Relaxed structures from a DFT study of these cases:
- an O vacancy with added H and F near the interface of monoclinic HfO2(001) on amorphous SiO2
- an O vacancy near the interface of monoclinic HfO2(001) on amorphous SiO2

They can include metastable forms and reference structures, such as a clean host or a free molecule. Learned potentials proposed many of the starting structures, and made any amorphous part.

A periodic cell (FHHf50O177Si39), relaxed in r2SCAN:
268
Lattice="11.4649 0 0 0.1224 11.5557 0 0 0 26.6217" pbc="T T T"
O 0.537 4.088 0.047
O 10.495 1.842 0.097
O 2.888 8.654 0.102
O 7.938 8.849 0.111
O 3.451 11.327 0.087
O 1.182 6.737 0.213
O 6.138 4.171 0.29
O 2.777 2.301 0.507
O 9.647 5.299 0.534
O 0.589 9.315 0.522
O 7.454 0.26 0.614
Hf 5.679 11.412 0.676
O 5.464 7.014 0.752
Hf 3.553 6.787 0.948
Hf 9.994 9.024 0.976
Hf 0.779 2.239 1.218
Hf 7.748 4.503 1.227
Hf 9.123 0.797 1.397
Hf 4.718 3.2 1.38
Hf 0.132 5.588 1.583
Hf 2.407 10.108 1.555
O 3.601 4.907 1.747
Hf 6.821 8.002 1.676
O 1.189 0.322 1.776
O 8.302 2.698 1.794
O 5.843 9.738 1.881
O 10.63 7.361 2.001
O 5.467 1.454 2.354
O 10.128 10.698 2.4
O 0.909 3.778 2.541
O 7.745 6.174 2.454
O 3.286 8.358 2.571
O 10.81 1.754 2.738
O 8.612 8.679 2.72
O 6.288 4.032 2.809
O 1.668 6.279 2.829
O 3.852 10.975 2.781
O 3.539 2.862 3.228
O 10.327 5.125 3.233
O 8.138 0.569 3.277
O 1.246 9.746 3.278
O 5.887 7.592 3.494
Hf 0.209 0.011 3.656
Hf 7.136 2.304 3.674
Hf 2.613 4.627 3.699
Hf 9.492 6.978 3.706
Hf 4.83 9.359 3.748
Hf 3.966 1.063 4.026
Hf 1.769 7.939 4.131
Hf 8.665 10.314 4.095
Hf 10.855 3.361 4.152
Hf 6.313 5.696 4.163
O 1.93 0.795 4.411
O 6.651 10.046 4.447
O 8.849 3.046 4.495
O 4.315 5.402 4.469
O 11.222 7.567 4.565
O 5.858 1.326 5.023
O 1.305 3.642 5.102
O 8.215 5.938 5.105
O 10.547 10.558 5.054
O 3.643 8.258 5.16
O 11.145 1.477 5.344
O 4.366 10.733 5.348
O 6.592 3.79 5.369
O 2.057 6.084 5.419
O 8.944 8.398 5.369
O 3.586 2.049 5.905
O 1.357 8.977 5.928
O 8.276 11.312 5.922
O 10.491 4.393 5.954
O 5.951 6.595 6.048
Hf 1.585 1.74 6.294
Hf 8.473 4.064 6.334
Hf 10.845 8.625 6.343
Hf 6.274 10.971 6.289
Hf 3.921 6.363 6.375
Hf 9.901 0.422 6.714
Hf 5.311 2.761 6.704
Hf 3.098 9.662 6.748
Hf 0.767 5.06 6.787
Hf 7.693 7.358 6.776
O 8.971 2.246 7.127
O 4.354 4.539 7.135
O 6.705 9.134 7.088
O 2.123 11.451 7.052
O 11.313 6.859 7.232
O 6.201 1.061 7.639
O 1.644 3.353 7.716
O 10.877 10.277 7.665
O 8.565 5.663 7.752
O 3.996 7.962 7.764
O 4.774 10.529 7.93
O 0.087 1.29 7.972
O 7.006 3.637 7.966
O 2.439 5.919 8.044
O 9.345 8.2 8.028
O 8.815 0.085 8.513
O 4.273 2.442 8.538
O 2.004 9.306 8.523
O 11.131 4.695 8.615
O 6.654 7.05 8.669
Hf 7.9 1.881 8.889
Hf 5.658 8.819 8.937
Hf 1.074 11.117 8.899
Hf 3.306 4.211 8.977
Hf 10.228 6.521 9.057
Hf 4.694 0.609 9.276
Hf 0.139 2.891 9.394
Hf 7.074 5.218 9.401
Hf 9.38 9.838 9.355
Hf 2.501 7.553 9.452
O 2.693 0.263 9.667
O 7.391 9.543 9.714
O 5.079 4.906 9.85
O 9.61 2.435 9.893
O 0.535 7.071 9.919
O 6.581 0.848 10.216
O 11.265 10.094 10.244
O 2.007 3.169 10.309
O 8.938 5.405 10.368
O 4.433 7.734 10.382
O 7.292 3.327 10.492
O 5.123 10.235 10.509
O 0.435 0.964 10.596
O 2.822 5.598 10.65
O 9.693 7.906 10.729
O 4.31 1.606 11.073
O 2.114 8.805 11.123
O 8.98 10.974 11.118
O 11.237 3.896 11.255
Hf 2.308 1.211 11.527
Hf 9.165 3.703 11.54
O 6.715 6.117 11.525
Hf 4.711 5.92 11.635
Hf 7.051 10.47 11.587
Hf 0.132 8.175 11.718
Hf 6.141 2.206 11.776
Hf 3.849 9.472 11.906
Hf 10.77 11.384 11.9
Hf 1.551 4.582 12.049
Hf 8.404 7.043 12.389
O 7.538 8.78 12.37
O 2.971 11.134 12.364
O 5.026 3.836 12.518
O 1.477 6.859 12.631
O 7.17 0.693 12.783
H 9.722 1.992 12.753
O 2.539 2.881 12.847
O 11.075 9.726 12.785
O 7.726 2.967 12.953
O 4.038 7.7 12.98
O 9.322 4.939 13.088
O 5.457 10.504 13.068
O 0.596 0.658 13.231
O 10.484 7.033 13.171
O 3.31 5.383 13.283
O 4.752 1.563 13.623
Si 8.365 1.56 13.605
Si 3.998 3.072 13.557
Si 2.761 6.878 13.614
F 9.287 0.142 13.669
O 0.459 4.745 13.665
Si 10.568 5.548 13.944
Si 5.081 0.029 14.252
O 1.687 9.845 14.311
O 8.072 6.93 14.362
Si 0.927 11.312 14.556
O 3.856 3.502 15.063
O 2.425 7.424 15.1
O 8.215 1.81 15.228
O 4.074 10.918 15.164
O 6.239 0.279 15.333
O 11.02 10.985 15.361
O 10.364 5.32 15.536
O 9.068 9.08 15.507
Si 1.689 8.8 15.566
O 1.742 0.51 15.663
Si 8.271 7.673 15.765
O 0.15 8.522 15.945
Si 10.453 9.66 16.089
Si 6.938 1.452 16.191
Si 3.013 11.132 16.345
O 5.992 2.771 16.41
O 6.82 7.906 16.415
Si 4.6 3.612 16.479
O 4.759 5.198 16.735
O 2.447 9.646 16.744
O 9.059 6.889 16.981
Si 10.253 5.806 17.072
O 3.55 3.016 17.541
O 0.188 6.47 17.528
O 3.51 0.354 17.609
O 4.611 7.747 17.642
O 10.232 10.019 17.63
O 7.24 0.834 17.661
Si 6.12 8.362 17.779
Si 4.233 6.186 17.913
O 6.342 9.951 17.85
O 9.996 4.665 18.238
O 2.66 6.044 18.167
Si 3.108 1.727 18.389
O 1.523 1.711 18.666
Si 7.043 11.149 18.685
Si 1.203 6.346 18.768
Si 10.055 10.548 19.125
O 5.046 5.68 19.216
O 6.686 7.744 19.186
O 10.777 0.35 19.33
O 8.462 10.758 19.384
O 1.222 7.716 19.605
O 3.961 1.8 19.744
Si 10.72 4.356 19.691
O 0.676 5.141 19.712
Si 0.394 1.445 19.802
O 5.938 11.455 19.822
O 11.012 2.801 19.975
Si 6.184 6.465 20.043
O 10.699 9.438 20.12
O 7.43 5.496 20.327
Si 0.708 8.903 20.542
O 1.831 10.084 20.461
Si 4.817 0.816 20.688
O 9.827 4.848 20.953
O 1.174 0.969 21.164
O 5.843 1.71 21.547
O 5.479 6.836 21.468
O 3.805 11.542 21.537
Si 8.355 5.024 21.565
Si 2.201 11.221 21.57
O 5.229 4.204 21.965
O 7.756 3.606 22.145
O 0.609 8.427 22.091
Si 6.255 3.016 22.377
Si 5.042 5.709 22.547
O 8.321 6.19 22.717
O 1.72 10.611 23.02
O 3.55 5.841 23.093
Si 0.768 9.325 23.423
O 6.007 5.825 23.843
O 6.07 2.513 23.916
Si 7.396 6.599 24.003
O 10.789 9.802 23.953
O 10.134 0.696 24.322
O 7.113 8.163 24.261
O 11.25 2.983 24.408
O 1.701 4.709 24.352
O 8.287 10.406 24.492
O 3.535 1.438 24.581
Si 3.216 5.194 24.551
O 1.357 8.409 24.613
O 10.696 5.495 24.757
Si 9.817 10.759 24.797
Si 4.807 2.447 24.901
O 4.125 3.9 24.933
Si 0.332 4.363 25.059
Si 11.097 1.609 25.198
O 8.131 6.021 25.335
Si 7.275 9.416 25.293
O 1.129 1.061 25.663
O 3.455 6.242 25.7
O 5.943 10.206 25.708
Si 9.682 6.213 25.784
Si 2.762 1.096 25.97
O 10.137 7.724 26.006
Si 1.389 8.222 26.208
O 5.214 1.837 26.368
O 9.979 10.767 26.417

A periodic cell (FHHf50O177Si39, charge +1, net moment 1 μB), relaxed in r2SCAN:
268
Lattice="11.4649 0 0 0.1224 11.5557 0 0 0 26.6217" pbc="T T T"
O 0.531 4.087 0.039
O 10.489 1.84 0.086
O 2.883 8.655 0.078
O 7.942 8.847 0.096
O 3.45 11.329 0.083
O 1.186 6.739 0.207
O 6.15 4.173 0.29
O 2.785 2.306 0.51
O 9.654 5.305 0.526
O 0.593 9.322 0.509
O 7.453 0.261 0.619
O 5.469 7.023 0.743
Hf 5.681 11.41 0.67
Hf 3.557 6.795 0.929
Hf 9.999 9.03 0.961
Hf 0.781 2.251 1.201
Hf 7.761 4.509 1.221
Hf 9.128 0.801 1.386
Hf 4.73 3.206 1.374
Hf 2.415 10.113 1.536
Hf 0.142 5.597 1.57
O 3.617 4.916 1.743
Hf 6.835 8.003 1.66
O 1.195 0.328 1.763
O 8.311 2.705 1.794
O 5.867 9.743 1.884
O 10.642 7.37 1.992
O 5.488 1.469 2.367
O 7.763 6.185 2.449
O 10.143 10.711 2.396
O 0.928 3.79 2.532
O 3.304 8.376 2.559
O 10.822 1.772 2.725
O 8.625 8.693 2.709
O 6.308 4.047 2.813
O 1.685 6.296 2.819
O 3.873 10.991 2.766
O 3.564 2.878 3.231
O 10.348 5.143 3.233
O 8.158 0.584 3.283
O 1.267 9.762 3.273
O 5.907 7.604 3.489
Hf 0.229 0.027 3.633
Hf 7.162 2.32 3.67
Hf 2.641 4.645 3.679
Hf 9.513 6.996 3.693
Hf 4.856 9.374 3.731
Hf 4.002 1.076 4.013
Hf 10.878 3.377 4.134
Hf 1.794 7.956 4.115
Hf 8.686 10.323 4.081
Hf 6.338 5.713 4.154
O 1.959 0.822 4.39
O 8.871 3.079 4.486
O 4.339 5.424 4.468
O 11.246 7.601 4.549
O 6.673 10.06 4.451
O 5.894 1.341 5.041
O 10.572 10.571 5.044
O 1.331 3.664 5.092
O 8.239 5.957 5.103
O 3.674 8.274 5.155
O 11.166 1.492 5.32
O 4.394 10.752 5.341
O 6.618 3.814 5.383
O 2.083 6.111 5.411
O 8.964 8.418 5.355
O 3.626 2.07 5.907
O 1.395 8.995 5.929
O 8.309 11.313 5.929
O 10.522 4.404 5.956
O 5.979 6.627 6.046
Hf 1.621 1.768 6.248
Hf 8.503 4.088 6.326
Hf 10.874 8.674 6.31
Hf 6.305 11 6.28
Hf 3.952 6.396 6.361
Hf 9.928 0.448 6.692
Hf 5.346 2.783 6.707
Hf 3.143 9.684 6.73
Hf 0.797 5.098 6.76
Hf 7.715 7.39 6.759
O 2.16 11.471 7.017
O 8.96 2.246 7.092
O 4.397 4.568 7.126
O 6.745 9.171 7.102
O 11.334 6.896 7.201
O 6.26 1.084 7.678
O 1.695 3.392 7.699
O 8.594 5.702 7.749
O 10.922 10.318 7.652
O 4.043 7.995 7.769
O 0.144 1.334 7.919
O 4.817 10.572 7.934
O 7.05 3.666 7.999
O 2.477 5.959 8.038
O 9.375 8.257 8.005
O 8.869 0.123 8.536
O 2.067 9.354 8.534
O 4.342 2.486 8.557
O 11.185 4.749 8.607
O 6.691 7.106 8.675
Hf 1.143 11.165 8.844
Hf 7.939 1.9 8.89
Hf 5.699 8.87 8.938
Hf 3.371 4.26 8.964
Hf 10.259 6.575 9.003
Hf 4.783 0.65 9.292
Hf 0.266 2.927 9.306
Hf 9.415 9.857 9.347
Hf 7.097 5.267 9.395
Hf 2.539 7.587 9.438
O 2.773 0.342 9.619
O 9.698 2.539 9.727
O 5.1 4.992 9.844
O 7.434 9.609 9.753
O 0.557 7.12 9.887
O 11.328 10.138 10.197
O 6.683 0.884 10.307
O 2.104 3.205 10.294
O 8.957 5.529 10.381
O 4.458 7.799 10.403
O 0.512 1.019 10.535
O 5.173 10.286 10.529
O 7.303 3.458 10.576
O 2.845 5.652 10.663
O 9.712 7.984 10.686
O 4.435 1.639 11.099
O 2.125 8.79 11.149
O 11.338 3.898 11.2
O 9.035 11.037 11.189
Hf 9.331 3.756 11.323
Hf 2.401 1.257 11.473
O 6.713 6.188 11.528
Hf 4.714 5.965 11.644
Hf 7.096 10.546 11.618
Hf 0.149 8.136 11.698
Hf 10.878 11.364 11.792
Hf 6.259 2.26 11.855
Hf 3.874 9.483 11.898
Hf 1.608 4.592 12.062
Hf 8.378 7.106 12.327
O 2.97 11.144 12.293
O 7.574 8.85 12.399
O 5.063 3.893 12.515
O 1.45 6.828 12.657
O 11.015 9.69 12.716
O 2.598 2.892 12.837
O 7.313 0.727 13.025
O 10.408 6.824 13.033
O 4.009 7.729 13.014
O 5.479 10.573 13.09
O 0.593 0.641 13.186
O 9.262 4.62 13.17
O 3.318 5.401 13.316
O 4.832 1.619 13.621
F 9.665 1.65 13.562
Si 4.045 3.115 13.562
O 0.44 4.655 13.638
Si 2.738 6.892 13.64
O 7.359 3.086 13.692
H 7.94 3.903 13.712
Si 10.518 5.397 13.918
Si 8.143 1.674 14.053
Si 5.011 0.076 14.272
O 8.035 6.856 14.3
O 1.558 9.847 14.307
Si 0.77 11.299 14.525
O 3.84 11.076 15.013
O 3.855 3.471 15.084
O 2.318 7.433 15.105
O 10.73 10.99 15.094
O 6.048 0.24 15.495
O 10.349 5.285 15.522
O 8.959 9.028 15.457
Si 1.597 8.816 15.573
O 8.141 1.558 15.652
Si 8.184 7.609 15.714
O 1.461 0.436 15.759
O 11.519 8.635 16.002
Si 10.296 9.72 16.022
Si 2.875 11.153 16.299
O 6.732 7.86 16.358
Si 6.728 1.326 16.477
Si 4.504 3.576 16.548
O 5.881 2.707 16.58
O 2.443 9.629 16.705
O 4.714 5.156 16.771
O 8.975 6.832 16.924
Si 10.203 5.792 17.057
O 3.454 0.367 17.516
O 0.099 6.518 17.541
O 10.052 10.23 17.518
O 3.402 3.012 17.577
O 4.545 7.689 17.646
Si 6.064 8.267 17.763
O 6.981 0.753 17.947
Si 4.152 6.139 17.936
O 6.273 9.85 17.919
O 2.571 5.992 18.101
O 9.954 4.643 18.208
Si 3.043 1.673 18.399
O 1.472 1.592 18.722
Si 1.148 6.342 18.755
Si 6.921 10.978 18.877
O 6.668 7.604 19.127
Si 9.973 10.523 19.097
O 4.925 5.635 19.262
O 10.664 0.322 19.409
O 8.39 10.62 19.474
O 1.276 7.694 19.611
O 3.979 1.671 19.695
Si 10.67 4.34 19.669
O 0.617 5.137 19.69
Si 0.31 1.406 19.842
O 10.964 2.787 19.941
O 10.697 9.337 19.93
Si 6.13 6.378 20.036
O 5.83 11.198 20.043
O 7.359 5.386 20.309
Si 0.684 8.886 20.502
O 1.765 10.108 20.474
Si 4.755 0.736 20.755
O 9.781 4.832 20.928
O 1.063 0.968 21.228
O 5.807 1.681 21.524
O 5.481 6.804 21.47
O 3.574 0.024 21.632
Si 8.311 4.973 21.551
Si 2.105 11.227 21.617
O 5.224 4.179 21.988
O 7.746 3.549 22.143
O 0.515 8.434 22.053
Si 6.239 2.973 22.371
Si 5.036 5.689 22.559
O 8.277 6.157 22.685
O 1.631 10.59 23.049
O 3.54 5.822 23.09
Si 0.691 9.291 23.413
O 6.065 2.465 23.908
O 5.988 5.83 23.862
Si 7.387 6.593 23.988
O 10.713 9.752 23.956
O 7.125 8.163 24.243
O 10.149 0.677 24.306
O 11.229 2.982 24.401
O 1.707 4.675 24.352
Si 3.217 5.175 24.549
O 8.249 10.441 24.498
O 3.533 1.433 24.583
O 1.311 8.377 24.593
O 10.707 5.504 24.746
Si 9.788 10.759 24.792
Si 4.809 2.433 24.899
O 4.141 3.892 24.935
Si 0.327 4.356 25.048
Si 11.092 1.606 25.187
O 8.141 6.022 25.315
Si 7.263 9.413 25.282
O 1.128 1.08 25.668
O 3.451 6.228 25.695
O 5.927 10.188 25.718
Si 9.688 6.216 25.771
Si 2.761 1.101 25.971
O 10.144 7.724 26.005
Si 1.38 8.221 26.19
O 5.218 1.833 26.372
O 9.967 10.773 26.412

A periodic cell (FHHf50O177Si39, charge -2), relaxed in r2SCAN:
268
Lattice="11.4649 0 0 0.1224 11.5557 0 0 0 26.6217" pbc="T T T"
O 10.49 1.843 0.098
O 0.525 4.096 0.053
O 2.867 8.665 0.101
O 7.928 8.846 0.11
O 3.449 11.338 0.087
O 1.164 6.745 0.212
O 6.153 4.189 0.295
O 2.769 2.314 0.51
O 9.637 5.312 0.523
O 0.574 9.328 0.529
O 7.446 0.257 0.629
Hf 5.668 11.42 0.712
O 5.436 7.035 0.769
Hf 3.526 6.801 0.981
Hf 9.981 9.035 0.993
Hf 0.772 2.25 1.23
Hf 7.755 4.508 1.247
Hf 9.116 0.803 1.415
Hf 4.732 3.215 1.4
Hf 0.127 5.6 1.597
Hf 2.404 10.121 1.567
O 3.605 4.911 1.74
Hf 6.812 8.002 1.692
O 1.188 0.335 1.77
O 8.303 2.7 1.79
O 5.851 9.746 1.889
O 10.622 7.372 1.996
O 5.472 1.459 2.359
O 10.128 10.705 2.4
O 0.912 3.79 2.542
O 7.742 6.185 2.458
O 3.289 8.378 2.572
O 10.806 1.764 2.732
O 8.608 8.69 2.725
O 6.29 4.036 2.815
O 1.687 6.298 2.808
O 3.863 10.992 2.77
O 3.555 2.881 3.234
O 10.33 5.144 3.226
O 8.149 0.585 3.294
O 1.252 9.768 3.281
O 5.891 7.61 3.504
Hf 0.209 0.032 3.671
Hf 7.144 2.32 3.702
Hf 2.62 4.645 3.71
Hf 9.495 7 3.728
Hf 4.836 9.38 3.768
Hf 3.972 1.078 4.046
Hf 8.663 10.322 4.123
Hf 10.86 3.376 4.163
Hf 6.319 5.71 4.187
Hf 1.776 7.959 4.153
O 1.935 0.817 4.398
O 6.649 10.069 4.449
O 8.852 3.084 4.471
O 4.323 5.421 4.46
O 11.229 7.594 4.555
O 5.87 1.345 5.033
O 1.318 3.67 5.093
O 8.225 5.962 5.106
O 10.555 10.584 5.053
O 3.654 8.288 5.163
O 11.15 1.502 5.329
O 4.37 10.764 5.347
O 6.603 3.812 5.375
O 2.074 6.119 5.397
O 8.954 8.419 5.371
O 3.595 2.064 5.905
O 10.495 4.412 5.931
O 1.366 8.994 5.932
O 8.282 11.295 5.945
O 5.959 6.607 6.048
Hf 1.588 1.754 6.307
Hf 6.273 10.986 6.322
Hf 8.479 4.08 6.355
Hf 3.927 6.389 6.393
Hf 10.848 8.657 6.366
Hf 9.903 0.449 6.74
Hf 5.32 2.776 6.732
Hf 0.774 5.095 6.784
Hf 7.702 7.371 6.81
Hf 3.103 9.694 6.779
O 2.12 11.47 7.035
O 8.922 2.241 7.064
O 4.364 4.559 7.121
O 6.704 9.141 7.075
O 11.328 6.896 7.21
O 6.216 1.073 7.655
O 1.657 3.375 7.701
O 10.89 10.3 7.666
O 8.573 5.671 7.752
O 4.005 7.979 7.76
O 0.096 1.323 7.937
O 4.789 10.55 7.932
O 7.005 3.654 7.985
O 2.448 5.937 8.031
O 9.359 8.22 8.037
O 8.856 0.131 8.544
O 4.29 2.47 8.535
O 11.144 4.741 8.524
O 2.03 9.344 8.54
O 6.659 7.06 8.664
Hf 7.901 1.92 8.922
Hf 5.664 8.838 8.949
Hf 1.07 11.155 8.936
Hf 3.329 4.237 8.987
Hf 10.247 6.543 9.082
Hf 4.732 0.65 9.338
Hf 0.177 2.956 9.363
Hf 7.091 5.23 9.448
Hf 9.402 9.866 9.408
Hf 2.497 7.583 9.486
O 2.725 0.309 9.626
O 9.633 2.6 9.705
O 7.403 9.54 9.695
O 5.085 4.918 9.848
O 0.537 7.121 9.907
O 6.643 0.902 10.258
O 2.035 3.197 10.296
O 11.269 10.12 10.252
O 8.937 5.494 10.385
O 4.449 7.775 10.382
O 0.469 0.977 10.542
O 5.149 10.265 10.513
O 7.342 3.373 10.562
O 2.841 5.636 10.645
O 9.712 7.956 10.731
O 4.356 1.639 11.086
O 11.273 4.205 11.057
O 2.106 8.782 11.148
O 8.944 10.996 11.164
Hf 2.334 1.208 11.525
Hf 9.236 3.664 11.525
O 6.704 6.13 11.505
Hf 7.03 10.409 11.617
Hf 4.72 5.889 11.665
Hf 0.124 8.261 11.746
Hf 6.235 2.155 11.943
Hf 3.903 9.432 11.927
Hf 1.538 4.606 12.014
Hf 10.691 11.55 12.004
F 10.434 2.127 12.105
O 3.036 11.116 12.269
Hf 8.433 7.004 12.353
O 7.577 8.73 12.372
O 5.104 3.893 12.567
O 1.451 6.844 12.644
O 2.567 2.899 12.803
O 11.015 9.794 12.796
O 6.645 0.428 12.903
O 8.065 2.561 12.887
O 4.033 7.6 12.956
O 9.249 4.945 13.071
O 0.74 0.609 13.21
O 10.476 7.018 13.165
O 5.38 10.155 13.175
O 3.275 5.325 13.293
O 4.831 1.68 13.633
Si 4.004 3.122 13.556
O 0.4 4.68 13.612
Si 2.744 6.829 13.607
Si 10.536 5.516 13.908
Si 5.342 0.031 14.069
Si 9.014 1.637 14.071
O 1.716 9.784 14.273
H 10.081 2.634 14.409
O 8.043 6.891 14.351
Si 0.949 11.252 14.525
O 4.1 11.235 14.952
O 3.765 3.503 15.078
O 2.434 7.371 15.103
O 10.972 10.951 15.232
O 6.287 0.146 15.407
O 8.177 1.854 15.542
O 10.395 5.354 15.52
O 9.198 8.934 15.534
Si 1.822 8.804 15.573
O 1.675 0.396 15.732
Si 8.263 7.613 15.75
O 0.32 8.646 16.141
Si 10.511 9.668 16.092
Si 3.151 11.177 16.206
Si 6.856 1.356 16.293
O 6.829 7.977 16.39
O 5.819 2.622 16.497
Si 4.485 3.525 16.505
O 2.77 9.624 16.607
O 4.733 5.101 16.794
O 8.935 6.758 16.997
Si 10.2 5.763 17.062
O 3.573 0.358 17.541
O 3.381 3.007 17.57
O 0.071 6.511 17.591
O 4.595 7.657 17.604
O 10.187 10.167 17.585
O 7.095 0.781 17.811
Si 6.08 8.312 17.756
Si 4.173 6.121 17.913
O 6.211 9.897 17.941
O 2.584 6.024 18.109
O 9.995 4.586 18.208
Si 3.065 1.65 18.37
O 1.488 1.524 18.698
Si 1.153 6.346 18.762
Si 6.953 11.066 18.773
O 6.657 7.655 19.147
Si 9.99 10.52 19.125
O 4.92 5.661 19.277
O 8.395 10.636 19.419
O 10.667 0.323 19.474
O 1.262 7.695 19.634
O 3.934 1.721 19.724
Si 10.702 4.324 19.669
O 0.64 5.14 19.716
Si 0.351 1.388 19.842
O 11.032 2.784 19.975
Si 6.122 6.42 20.034
O 10.678 9.355 20.033
O 5.901 11.338 19.976
O 7.355 5.427 20.311
Si 0.682 8.883 20.531
O 1.777 10.092 20.485
Si 4.769 0.78 20.724
O 9.778 4.815 20.915
O 1.119 0.964 21.23
Si 8.312 4.998 21.538
O 5.474 6.836 21.478
O 5.777 1.722 21.555
Si 2.15 11.216 21.61
O 3.747 11.546 21.6
O 5.204 4.214 22
O 7.728 3.586 22.148
O 0.55 8.426 22.087
Si 6.221 3.012 22.387
Si 5.028 5.725 22.568
O 8.287 6.186 22.672
O 3.539 5.866 23.117
O 1.678 10.589 23.051
Si 0.718 9.307 23.43
O 6.063 2.508 23.927
O 5.999 5.853 23.857
Si 7.397 6.619 23.98
O 10.738 9.79 23.95
O 7.121 8.185 24.246
O 10.136 0.696 24.322
O 11.236 2.991 24.416
O 1.705 4.694 24.362
O 8.259 10.436 24.506
O 3.531 1.457 24.593
Si 3.211 5.206 24.574
O 1.315 8.396 24.618
O 10.708 5.513 24.755
Si 9.794 10.768 24.806
Si 4.805 2.459 24.92
O 4.135 3.918 24.937
Si 0.328 4.368 25.068
Si 11.092 1.613 25.204
O 8.149 6.038 25.295
Si 7.259 9.428 25.304
O 1.127 1.067 25.654
O 3.437 6.252 25.722
O 5.926 10.21 25.724
Si 9.686 6.231 25.779
Si 2.756 1.108 25.981
O 10.135 7.742 26.002
Si 1.367 8.232 26.217
O 5.213 1.854 26.383
O 9.968 10.773 26.42
